First-principles data

Crystal, Symmetry, System, Functional, "Lowest energy to swap two atoms with a machine-learned force field (MLFF-optimized cells, not reoptimized by DFT) [eV]", "Energy above the parent crystal of the most favorable other chemical ordering, from a machine-learning interatomic potential in cells optimized by it and not by DFT (smallest cells, or any if clearly below the parent) [meV per atom]"
Hf5C4N, "Immm, orthorhombic", pair: C N, a learned potential, 0.02, -2